{"compound": "alpha-zinc molybdate", "method": "HSE06 hybrid DFT", "net magnetic moment μ [Bohr magnetons per atom]": 0.00}
{"compound": "tetragonal SrSm2FeS5", "space_group": "I4/mcm", "method": "r2SCAN meta-GGA", "remark": "4f moments left out; the magnetic order is undecided", "net magnetic moment μ [Bohr magnetons per atom]": 0.44}
{"compound": "BaMn2O4", "space_group": "Pbcm", "method": "r2SCAN meta-GGA", "net magnetic moment μ [Bohr magnetons per atom]": 0.00}
{"compound": "rhombohedral Li5BrCl4", "space_group": "R-3m", "method": "r2SCAN meta-GGA", "net magnetic moment μ [Bohr magnetons per atom]": 0.00}
{"compound": "tetragonal Pu2Ni2In", "space_group": "P4/mbm", "method": "r2SCAN meta-GGA", "net magnetic moment μ [Bohr magnetons per atom]": 0.00}
{"compound": "monoclinic In24CrAs7Te24", "space_group": "Cm", "method": "r²SCAN+rVV10", "net magnetic moment μ [Bohr magnetons per atom]": 0.00}
{"compound": "orthorhombic LaCuGa2", "space_group": "Cmcm", "method": "r2SCAN meta-GGA", "net magnetic moment μ [Bohr magnetons per atom]": 0.00}
{"compound": "rhombohedral SrRh", "space_group": "R-3m", "method": "r2SCAN meta-GGA", "remark": "the magnetic order is undecided", "net magnetic moment μ [Bohr magnetons per atom]": 0.00}
{"compound": "orthorhombic potassium oxalate", "space_group": "Pbam", "method": "r²SCAN+rVV10", "net magnetic moment μ [Bohr magnetons per atom]": 0.00}
{"compound": "Th2SbP", "space_group": "R-3m", "method": "GGA-PBEsol", "net magnetic moment μ [Bohr magnetons per atom]": 0.00}
{"compound": "triclinic Li4Ge5O12", "space_group": "P-1", "method": "r2SCAN meta-GGA", "net magnetic moment μ [Bohr magnetons per atom]": 0.00}
{"compound": "tetragonal CdAl2SnAs4", "space_group": "I-42m", "method": "HSE06+D3", "net magnetic moment μ [Bohr magnetons per atom]": 0.00}
{"compound": "orthorhombic barium orthogermanate", "space_group": "Pnma", "method": "r2SCAN meta-GGA", "net magnetic moment μ [Bohr magnetons per atom]": 0.00}
{"compound": "tetragonal V5S4", "space_group": "I4/m", "method": "DFT-LDA", "net magnetic moment μ [Bohr magnetons per atom]": 0.00}
{"compound": "tetragonal VBe16Sn7Ge8As32", "space_group": "P-4", "method": "r²SCANh", "remark": "the magnetic order is undecided", "net magnetic moment μ [Bohr magnetons per atom]": 0.02}
{"compound": "tetragonal GdTaRu2", "space_group": "P4/mmm", "method": "r2SCAN meta-GGA", "net magnetic moment μ [Bohr magnetons per atom]": 1.74}